Computed values

formula  space group  case  theory  remark  result
Mg₂ScAg  P4mm  -  SCAN+rVV10  doubtful: it includes the strain energy of another functional's geometry  formation energy -0.19 eV per atom
Tl3BiS4  I4/mmm  -  hybrid DFT (HSE06)  without LO-TO splitting  highest zone-center phonon 213 cm⁻¹
BaCuSbSe₃  P2₁/m  -  DFT (PBEsol)  -  density 5.875 g/cm³; mean distance to the nearest neighbour 2.718 Å; lattice constant a 8.795 Å; lattice constant b 4.112 Å; lattice constant c 9.034 Å; β of the conventional cell 104.5 °
Cs₂CaCd₂Se₄  C2/m  (010)-plane biaxial strain: -3%, cell clamped out of plane  DFT (r2SCAN)  -  mean distance to the nearest neighbour 2.867 Å; shortest distance from Cd to its first shell of neighbours 2.564 Å; longest distance from Cd to its first shell of neighbours 2.754 Å
TiNb₂Ru₅Al₂  P4/mmm  -  DFT (PBEsol)  without LO-TO splitting  highest zone-center phonon 394 cm⁻¹
Cs₂Pd₂PtSe₄  Fmmm  -  DFT (r2SCAN)  -  mean distance from Pd to its 4 nearest neighbours 2.480 Å
In₅AlAs₆  P4̄m2  -  TASK  -  calculated band gap 0.95 eV
V₃Cu₄  P6/mmm  -  DFT (PBEsol)  -  formation energy 0.22 eV per atom